{"compound": "NaLi2IBr2", "space_group": "#36", "method": "r²SCAN+rVV10 shifted to the HSE06 gap", "lowest photon energy with direct absorption coefficient α_dir ≥ 1 μm⁻¹ [eV]": 5.42, "theoretical absorption onset energy minus bandgap [eV]": 0.06, "lowest photon energy with direct absorption coefficient α_dir ≥ 10 μm⁻¹ [eV]": 6.10, "α_dir(589 nm) [per μm]": 0.00, "theoretical maximum power conversion efficiency of a 0.5 μm thick solar cell from direct absorption [%]": 0.0}
{"compound": "CsCoUS3", "space_group": "#63", "method": "r²SCAN+rVV10", "cell volume per atom [Å3/atom]": 26}
{"compound": "FrMgSb", "space_group": "#129", "method": "r²SCAN+rVV10", "formation energy per atom [eV per atom]": -0.7}
{"compound": "La2(SeO4)3", "space_group": "#167", "method": "HSE06 hybrid DFT", "theoretical energy gap [eV]": 6.5}
{"compound": "Cs3Pu2Br9", "space_group": "#164", "method": "r²SCAN+U", "barycentre of the filled part of the Br 4p band referenced to the valence band edge E_v [eV]": -1.94}
{"compound": "LaAgCdAs2", "space_group": "#156", "method": "r2SCAN meta-GGA", "average QTAIM charge of La [e]": 1.67, "average QTAIM charge of Ag [e]": 0.03, "average QTAIM charge of Cd [e]": 0.54, "average QTAIM charge of As [e]": -1.12}
{"compound": "K2CuCoF6", "space_group": "#123", "method": "r²SCAN+U", "λ at the reflectance dip [nm]": 700, "reflectance at the dip [%]": 3}
{"compound": "Ba3Ga2Sn4", "space_group": "C2/m", "method": "r2SCAN meta-GGA", "total solar absorptance of an opaque surface [%]": 49, "visible light transmittance of a 10 nm film [%]": 20, "spectral extent of optical hyperbolicity [eV]": 0.00, "mean ε2 over 800–2500 nm (interband only, no Drude term)": 20}